DFT results

1. CaCO3-IIIb (space group P-1), (100) surface, 8.7 Å film: PBEsol electron affinity (EA) 1.12 eV
2. Ge4Ir2Ni, (001) film, film thickness ~11 Å, plane indexed on the ordered lattice, Ru replacing the outermost Ir atoms: PBEsol nearest-neighbor distance averaged over all atoms 2.381 Å, distance between the outermost atomic planes 8.752 Å, substituent–host NN distance in the slab 2.432 Å
3. orthorhombic AlRu4Ti3 (space group Pmmm), neutral vacant Ti site (14-fold site), supercell size: 32 atoms, reference: pure elements: PET-OMat-S (machine-learned potential) defect formation enthalpy ΔH_f 4.42 eV
4. orthorhombic Hf2IrPd (space group Cmcm), (001) facet, t_film = 8.6 Å: HSE06 (remark: doubtful: it includes the strain energy of another functional's geometry) E_surf 1.89 J m-2
5. Sr2BiSbO2S3 (space group Cm): r2SCAN orientationally averaged effective hole mass (harmonic average) 0.555 m_0, energy relative to the composition-weighted average of Sr2Sb2O2S3 and Sr2Bi2O2S3 in their C2/m forms -0.072 meV/atom
6. monoclinic La2W3O12 (lanthanum(III) tungstate) (space group C2/c), Cd atom occupying a La lattice site, 1-in-4 replacement: HSE06 ΔE_sub 9.67 eV
7. monoclinic O4TaTi (space group P21/c): MACE-MPA-0 (machine-learned potential) (remark: without LO-TO splitting) highest-frequency Γ mode without LO–TO splitting 662 cm⁻¹
8. tetragonal Al3Cu4GaY2 (space group P-4m2), Ge atom occupying a Ga lattice site, 1-in-4 replacement: r²SCAN+rVV10 density of states within about 0.4 eV of the Fermi energy 0.434 states/eV per atom
9. cubic CoMn7 (space group Fm-3m), Ni atom occupying a Co lattice site, 1-in-4 replacement: r2SCAN (remark: doubtful) largest on-site spin moment 2.637 μB
10. hexagonal TeY8 (space group P-62m): PBEsol density of states within about 0.4 eV of the Fermi energy 1.273 states/eV per atom
11. monoclinic Ge3SiTiW (space group C2), neutral vacant W site, 36-atom host supercell: r2SCAN density of states within about 0.4 eV of the Fermi energy 0.367 states/eV per atom
12. tetragonal CaFe2Si2 (space group I4/mmm), (101) facet, t_film = 3.6 Å: HSE06 work function Φ 4.94 eV
13. monoclinic AlGa2In2N5 (space group C2), (100) facet, t_film = 11.1 Å: MS1 (remark: doubtful: it includes the strain energy of another functional's geometry) E_surf 2.34 J m-2
14. tetragonal PbSe2Sn (space group P4/nmm), (001) facet, t_film = 12.1 Å: HSE06 electron affinity (EA) 3.14 eV
15. Al2GaTe3 (space group C2/m): r2SCAN volumetric mass density 5.527 g/cm^3, nearest-neighbor distance averaged over all atoms 2.851 Å, length of lattice vector a 13.72 Å, lattice parameter b 4.147 Å, c 11.73 Å, angle between the a and c axes of the conventional cell 114.2 °
16. Ca3CuN2O (space group P4/mmm), (110) surface, 9.8 Å film: PBEsol work function Φ 3.36 eV
17. tetragonal IrO4Ti (space group I41md), (110) facet, t_film = 4.6 Å: LDA density of states within about 0.2 eV of the Fermi energy 0.808 states/eV per atom
18. In4Ga4As5Sb3 (space group Amm2): r2SCAN length of lattice vector a 4.276 Å, lattice parameter b 8.583 Å, c 24.30 Å
19. NiAgCu2 (space group I4/mmm): PBEsol lowest optical-branch frequency at the BZ center (negative for an imaginary mode) 148.9 cm⁻¹
20. AgCd2GaS4 (space group Pmn21), Pb substituting for Ga, 1 in 4: r2SCAN net spin magnetic moment per cell 1 μB, largest on-site spin moment 0.174 μB
21. tetragonal AgAuRhZn3 (space group I4/mmm): PBEsol incompressibility 144 GPa
22. CsCl-type GaRh, (110) facet, t_film = 10.6 Å: PBEsol E_surf 1.44 J m-2
23. BaIr8P4 (space group P-1), As substituting for P, 1 in 8: HSE06 ΔE_sub 0.97 eV
24. IrSnS4 (space group C2/m), sheet, 2 layers: LDA density of states within about 0.2 eV of the Fermi energy 0.614 states/eV per atom
25. Au4Cu (space group I4/m), (100) surface, 6.4 Å film: r2SCAN (remark: doubtful: it includes the strain energy of another functional's geometry) E_surf 1.23 J m-2; vs experiment: Cu0.2Au0.8 (alloy): mean surface energy = 1.14 J/m² (1123 K)
26. monoclinic SrO2 (strontium peroxide) (space group C2/c): HSE06 length of lattice vector a 7.145 Å, lattice parameter b 3.866 Å, c 7.429 Å, volumetric mass density 4.372 g/cm^3, nearest-neighbor distance averaged over all atoms 1.826 Å, angle between the a and c axes of the conventional cell 117.7 °; vs experiment: SrO2 (I4/mmm): density = 4.78 g/cm³
27. orthorhombic Al4Pd5Pt7 (space group Amm2): EAM (force field) (remark: doubtful) transverse elastic wave velocity in the polycrystal 2.041 km s⁻¹, θ_D from elastic constants 278.7 K
28. orthorhombic Mo3Ti (space group Immm), (010) facet, t_film = 4.4 Å: LDA density of states within about 0.2 eV of the Fermi energy 1.458 states/eV per atom
29. monoclinic CN3Nb2Ta6 (space group P2/m), neutral vacant Ta site (site 3 of 3), 24-atom host supercell: MS1 density of states within about 0.4 eV of the Fermi energy 0.410 states/eV per atom
30. tetragonal MgMn2Rh3 (space group P4/mmm), (101) facet, t_film = 11.4 Å: r²SCAN+rVV10 work function Φ 4.03 eV
31. MgPbSe2 (space group C2/m): r2SCAN length of lattice vector a 13.64 Å, lattice parameter b 4.109 Å, c 7.298 Å
32. tetragonal Ge3NiPt4Sr2 (space group P-4m2), neutral Sr self-interstitial, 30-atom host supercell: r2SCAN maximum atomic displacement in the host lattice 3.124 Å